Calculated properties

- triiron silicide (Fm-3m), neutral vacancy on the Fe sublattice (V_Fe), 4a position, fractional coordinates 0, 0, 0, iron-rich environment: DFT (r2SCAN) unrelaxed formation energy 1.51 eV, change of net moment -0.3 μB